Simulation summary

Calculations on ordered Ga0.5Al0.5P0.75Sb0.25 (#8) with PBEsol+D3 yield a calculated E_g (direct) of 0.794 eV.
With DFT-PBEsol, we obtain for SbGaO2Se (#99) a real part of the complex refractive index at 193 nm of 1.613, an optical constant k at λ = 193 nm of 2.045 and a long-wavelength index of refraction (isotropic average) of 3.039.